r²SCAN-D4//ωB97X-D3(BJ) predicts that the gas-phase dissociative ionization e⁻ + BBr3(thf) → BBr2(thf) + Br⁺ + 2 e⁻ (thf: tetrahydrofuran) (remark: not checked against measurements) has a 0 K thermochemical threshold energy of 15.79 eV.

ωB97M-V//ωB97X-D3(BJ) gives e + IrOBr3 → Br + IrOBr2+ + 2e (dissociative ionization, gas phase) (remark: not checked against measurements) a 0 K thermochemical threshold energy of 11.08 eV.

CCSD(T)//ωB97X-D3(BJ) predicts that the electron-impact fragmentation of RuH2 gas into the cation RuH⁺ and the atomic anion H⁻ (remark: not checked against measurements; a ground state's spin is unsure) has a 0 K thermochemical threshold energy of 10.05 eV.

CCSD(T)//ωB97X-D3(BJ) predicts that the gas-phase ion-pair formation e⁻ + butyrolactone → C4H5O2⁺ (SMILES O=C1[CH]CCO1) (rearranged) + H⁻ + e⁻ (parent molecule: γ-butyrolactone) (remark: not checked against measurements) has a 0 K thermochemical threshold energy of 11.87 eV.

B2GP-PLYP-D3(BJ)//ωB97X-D3(BJ) predicts that the gas-phase ion-pair formation e⁻ + nPrCOOH → CH3CH2CH2CO⁺ + OH⁻ + e⁻ (parent molecule: butyric acid) (remark: not checked against measurements) has a 0 K thermochemical threshold energy of 9.41 eV.

CCSD(T)//ωB97X-D3(BJ) gives the gas-phase dissociative ionization e⁻ + InMe(SiMe3) → InMe⁺ + SiMe3 + 2 e⁻ (remark: not checked against measurements) a 0 K thermochemical threshold energy of 8.46 eV.

CCSD(T)//ωB97X-D3(BJ) gives the dissociative attachment process e + InClBr2 → Br + InClBr⁻ in the gas phase (remark: not checked against measurements) a 0 K thermochemical threshold energy of -0.20 eV.

B2GP-PLYP-D3(BJ)//ωB97X-D3(BJ) predicts that the AsH3⁺ + TiF4 + 2e⁻ fragmentation channel of gas-phase TiF4(AsH3) under electron impact (remark: not checked against measurements) has a 0 K thermochemical threshold energy of 9.85 eV.

ωB97M-V//ωB97X-D3(BJ) gives the electron-impact fragmentation of MoOCl3 gas into the cation MoOCl2⁺ and the atomic anion Cl⁻ (remark: not checked against measurements) a 0 K thermochemical threshold energy of 8.97 eV.

PBE0-D3(BJ)//ωB97X-D3(BJ) predicts that the gas-phase ion-pair formation e⁻ + AgCl(PMe3) → AgCl⁻ + PMe3⁺ + e⁻ (remark: not checked against measurements) has a 0 K thermochemical threshold energy of 7.96 eV.

B2GP-PLYP-D3(BJ)//ωB97X-D3(BJ) predicts that the dissociative attachment process e + CH2F2 → F + CH2F⁻ in the gas phase (remark: not checked against measurements) has a 0 K thermochemical threshold energy of 4.91 eV.

ωB97M-V//ωB97X-D3(BJ) gives the gas-phase dissociative ionization e⁻ + CoCp(C2H4) → CoCp⁺ + C2H4 + 2 e⁻ (remark: not checked against measurements) a 0 K thermochemical threshold energy of 8.43 eV.

PBE0-D3(BJ)//ωB97X-D3(BJ) gives the dissociative attachment process e + CoH2F → F⁻ + CoH2 in the gas phase (remark: not checked against measurements; a ground state's spin is unsure; a species has a lower, rearranged form) a 0 K thermochemical threshold energy of -0.23 eV.

ωB97M-V//ωB97X-D3(BJ) gives the gas-phase ion-pair formation e⁻ + Ru(PhEt)(dmbd) → Ru(PhEt)⁻ + dmbd⁺ + e⁻ (PhEt: ethylbenzene, dmbd: 2,3-dimethylbutadiene) (remark: not checked against measurements) a 0 K thermochemical threshold energy of 11.65 eV.

ωB97M-V//ωB97X-D3(BJ) gives the gas-phase dissociative ionization e⁻ + InH(OtBu) → InH + OtBu⁺ (rearranged) + 2 e⁻ (remark: not checked against measurements) a 0 K thermochemical threshold energy of 7.73 eV.

PBE0-D3(BJ)//ωB97X-D3(BJ) predicts that the gas-phase dissociative ionization e⁻ + AsH2Me → AsH2⁺ + CH3 + 2 e⁻ (remark: not checked against measurements) has a 0 K thermochemical threshold energy of 12.11 eV.

PBE0-D3(BJ)//ωB97X-D3(BJ) gives the gas-phase dissociative electron attachment e⁻ + SH(NEt2) → S(NEt2)⁻ + H (remark: not checked against measurements) a 0 K thermochemical threshold energy of 1.65 eV.

CCSD(T)//ωB97X-D3(BJ) predicts that the H2O⁺ + GaH3 + 2e⁻ fragmentation channel of gas-phase GaH3(OH2) under electron impact (remark: not checked against measurements) has a 0 K thermochemical threshold energy of 13.00 eV.

CCSD(T)//ωB97X-D3(BJ) gives the ZrBr3 + Br⁺ + 2e⁻ channel in the electron ionization of gas-phase ZrBr4 (remark: not checked against measurements) a 0 K thermochemical threshold energy of 15.86 eV.

B2GP-PLYP-D3(BJ)//ωB97X-D3(BJ) predicts that the gas-phase ion-pair formation e⁻ + AsH2(vinyl) → AsH(vinyl)⁺ + H⁻ + e⁻ (remark: not checked against measurements) has a 0 K thermochemical threshold energy of 10.42 eV.

PBE0-D3(BJ)//ωB97X-D3(BJ) predicts that the gas-phase dissociative electron attachment e⁻ + TiMeF3 → TiF3⁻ + CH3 (remark: not checked against measurements) has a 0 K thermochemical threshold energy of 1.51 eV.

CCSD(T)//ωB97X-D3(BJ) gives dissociative electron ionisation of an isolated WH molecule (products: W, H⁺, 2 e⁻) (remark: not checked against measurements; a ground state's spin is unsure) a 0 K thermochemical threshold energy of 16.41 eV.

ωB97M-V//ωB97X-D3(BJ) predicts that Nb(SH)(g) + e⁻ → Nb(g) + SH⁻(g) (remark: not checked against measurements) has a 0 K thermochemical threshold energy of 1.25 eV.

PBE0-D3(BJ)//ωB97X-D3(BJ) gives electron-induced dipolar dissociation (DD) of an isolated SBr molecule into S⁺ and Br⁻ (remark: not checked against measurements) a 0 K thermochemical threshold energy of 9.78 eV.

r²SCAN-D4//ωB97X-D3(BJ) predicts that the gas-phase ion-pair formation e⁻ + SnMe2(OH)2 → SnMe2(OH)⁺ + OH⁻ + e⁻ (remark: not checked against measurements) has a 0 K thermochemical threshold energy of 8.97 eV.

B2GP-PLYP-D3(BJ)//ωB97X-D3(BJ) gives the gas-phase dissociative ionization e⁻ + SiPhCl3 → SiCl3⁺ + Ph + 2 e⁻ (remark: not checked against measurements) a 0 K thermochemical threshold energy of 12.26 eV.

PBE0-D3(BJ)//ωB97X-D3(BJ) gives the dissociative attachment process e + TiCl3(NC4H8) → Cl + TiCl2(NC4H8)⁻ in the gas phase (ligand: pyrrolidino) (remark: not checked against measurements) a 0 K thermochemical threshold energy of 2.92 eV.

r²SCAN-D4//ωB97X-D3(BJ) predicts that the gas-phase ion-pair formation e⁻ + SiH3Et → SiH3⁻ + C2H5⁺ + e⁻ (remark: not checked against measurements) has a 0 K thermochemical threshold energy of 10.25 eV.

PBE0-D3(BJ)//ωB97X-D3(BJ) gives the gas-phase dissociative electron attachment e⁻ + Se(SiMe3)Cl → SeCl + SiMe3⁻ (remark: not checked against measurements) a 0 K thermochemical threshold energy of 2.59 eV.

ωB97M-V//ωB97X-D3(BJ) gives the electron-impact fragmentation of NbOCl3 gas into the cation NbOCl2⁺ and the atomic anion Cl⁻ (remark: not checked against measurements) a 0 K thermochemical threshold energy of 9.54 eV.

ωB97M-V//ωB97X-D3(BJ) gives the gas-phase dissociative ionization e⁻ + Ta(NtBu) → Ta⁺ + NtBu + 2 e⁻ (remark: not checked against measurements; an atom's spin-orbit lowering may be too small) a 0 K thermochemical threshold energy of 13.22 eV.

r²SCAN-D4//ωB97X-D3(BJ) gives the gas-phase dissociative ionization e⁻ + TMDSO → (CH3)2SiHOSi(CH3)2⁺ + H + 2 e⁻ (parent molecule: 1,1,3,3-tetramethyldisiloxane) (remark: not checked against measurements) a 0 K thermochemical threshold energy of 9.75 eV.